At the RPBE on rescaled r2SCAN geometries level, interstitial C paired with interstitial N in copper (Cu) [#225] (108-site supercell) (remark: not checked against measurements) shows a maximum binding energy among the configurations examined (attraction positive) of 0.130 eV.